DFT results

Calculations on ordered Ti2MnRh2AuAl1.5Ga0.5 (Fmm2, no. 42) with r2SCAN+rVV10 yield a DOS within ~0.4 eV of EF of 0.367 states/eV per atom and a mixing enthalpy with respect to P-4m2 Ti2MnRh2AuGa2 and P-4m2 Ti2MnRh2AuAl2 of -0.440 meV per atom. Calculations on manganese distannide (I4/mcm, no. 140) with PBEsol yield a DOS within ~0.4 eV of EF of 0.616 states/eV per atom, a spin polarisation in the vicinity of the Fermi level of -25.13 % and a maximum atom-resolved spin moment of 2.260 μB. When MnSn2 (I4/mcm) is measured, the ordered moment is 2.33 μB (tetragonal, for Mn, 4.2 K). Calculations on a neutral Ta self-interstitial (Ta(i)) in Hf2TaMoSi2 (Pmc21, no. 26) (24 atoms per supercell) with MS-B86bl yield a DOS within ~0.4 eV of EF of 0.364 states/eV per atom. With HSE06, we obtain for CaIn6Ga (P4/mmm, no. 123) a DOS within ~0.4 eV of EF of 0.384 states/eV per atom. With BEEF-vdW, we obtain for a substitutional Hf impurity at the Al site (Hf(Al)) in B2 nickel monoaluminide (with 3.12% hafnium) a DOS within ~0.4 eV of EF of 0.446 states/eV per atom. Calculations on a substitutional Sc impurity at the Hf site (Sc(Hf)) in Hf3AuCu2Zn3 (P31m, no. 157) (site fraction 1/9) with r²SCAN yield a DOS within ~0.4 eV of EF of 0.543 states/eV per atom. Calculations on ordered W2.5Mo2.5Ge3 (P1, no. 1) with r²SCAN yield a DOS within ~0.4 eV of EF of 0.600 states/eV per atom. With HSE06, we obtain for a neutral La vacancy (next to 5 P and 1 Sb) in La5P4Sb (C2/m) (30-atom cell) a DOS within ~0.4 eV of EF of 0.377 states/eV per atom. Calculations on a substitutional Tl impurity at the In site (Tl(In)) in Y5InGa2 (Fmmm, no. 69) (site fraction 1/4) with HSE06 yield a DOS within ~0.4 eV of EF of 0.631 states/eV per atom. With r2SCAN+rVV10, we obtain for ordered Ta0.5Nb0.5Mo3 (P4/mmm, no. 123) a DOS within ~0.4 eV of EF of 0.487 states/eV per atom. Calculations on a substitutional Mg impurity at the As site (Mg(As)) in Cu3AsS4 (P-43m, no. 215) (site fraction 1/4) with r²SCAN yield a DOS within ~0.4 eV of EF of 0.458 states/eV per atom. With LDA, we obtain for a neutral Zr-site vacancy (V(Zr)) in Zr2Cu2Zn (P4/mbm, no. 127) (30 atoms per supercell) a DOS within ~0.4 eV of EF of 0.947 states/eV per atom. With HSE06, we obtain for a neutral Mg self-interstitial (Mg(i)) in D019 Mg3Y (24 atoms per supercell) a DOS within ~0.4 eV of EF of 0.520 states/eV per atom. Calculations on Ba2Sr2Zn (I4/mmm, no. 139) with MS-B86bl yield a DOS within ~0.4 eV of EF of 1.109 states/eV per atom. With r²SCAN, we obtain for a neutral Fe-site vacancy (V(Fe)) in LaFeSi3 (I4mm, no. 107) (25 atoms per supercell) a DOS within ~0.4 eV of EF of 0.408 states/eV per atom. With LDA, we obtain for Co7Pd4Ni3 (P3m1, no. 156) a DOS within ~0.4 eV of EF of 1.180 states/eV per atom, a spin polarisation in the vicinity of the Fermi level of -58.75 % and a maximum atom-resolved spin moment of 1.851 μB. Calculations on a substitutional Ru impurity at the Ir site (Ru(Ir)) in CaIr2RhAl4 (R-3m, no. 166) (with 12.5% ruthenium) with HSE06 yield a DOS within ~0.4 eV of EF of 0.148 states/eV per atom. With r2SCAN+SOC, we obtain for Zn substituting for In in Ag5In2Sn (Pmmm) (12.5% Zn) a DOS within ~0.4 eV of EF of 0.294 states/eV per atom. With r²SCAN, we obtain for a substitutional Fe impurity at the Ru site (Fe(Ru)) in NbRuNiAl (F-43m, no. 216) (site fraction 1/8) a DOS within ~0.4 eV of EF of 0.423 states/eV per atom, a spin polarisation in the vicinity of the Fermi level of 2.16 %, a net magnetic moment of the simulation cell (spin only) of 15.69 μB and a maximum atom-resolved spin moment of 1.639 μB. With rev-vdW-DF2, we obtain for a neutral S-on-Se antisite (site 5 of 6) in TaSn3S2Se6 (P3m1) (36-atom cell) a DOS within ~0.4 eV of EF of 0.219 states/eV per atom. With SOGGA, we obtain for a neutral Sr vacancy in SrPdAg4 (F-43m) (24-atom cell) a DOS within ~0.4 eV of EF of 0.301 states/eV per atom. Calculations on a neutral In-site vacancy (V(In)) in MgInAl (I4mm, no. 107) (27 atoms per supercell) with r2SCAN+D3(BJ) yield a DOS within ~0.4 eV of EF of 0.421 states/eV per atom. Calculations on Ca12Ag11PdAl18 (Cm, no. 8) with LDA yield a DOS within ~0.4 eV of EF of 0.497 states/eV per atom. Calculations on PdAuSnBi (P3m1) with HISS yield a DOS within ~0.4 eV of EF of 0.354 states/eV per atom.